First-principles data

Ag2AuSnS4 in I-42m, 119Sn Mössbauer spectrum by r2SCAN → isomer shift at Sn nuclei (CaSnO₃ or SnO₂ standard) 1.56 mm/s, ΔE_Q(Sn) -0.03 mm/s, principal component of the electric field gradient at the tin site 0.41 ×10²¹ V/m², Sn quadrupolar asymmetry parameter η_Q 0.00
Th₃SnC in Cmcm, no. 63, 119Sn Mössbauer spectroscopy by r2SCAN → isomer shift at Sn nuclei (CaSnO₃ or SnO₂ standard) 1.87 mm/s, ΔE_Q(Sn) 0.53 mm/s, principal component of the electric field gradient at the tin site -6.29 ×10²¹ V/m², Sn quadrupolar asymmetry parameter η_Q 0.24
Sr₃Sn₄Bi in I4/mcm, no. 140, 119Sn Mössbauer spectroscopy by r2SCAN → isomer shift at Sn nuclei (CaSnO₃ or SnO₂ standard) 2.28 mm/s, ΔE_Q(Sn) -0.44 mm/s, principal component of the electric field gradient at the tin site 5.34 ×10²¹ V/m², Sn quadrupolar asymmetry parameter η_Q 0.11
Ti₆Sn₂P in P-62m, no. 189, 119Sn Mössbauer spectroscopy by r2SCAN → isomer shift at Sn nuclei (CaSnO₃ or SnO₂ standard) 1.72 mm/s, ΔE_Q(Sn) -1.15 mm/s, principal component of the electric field gradient at the tin site 13.9 ×10²¹ V/m², Sn quadrupolar asymmetry parameter η_Q 0.00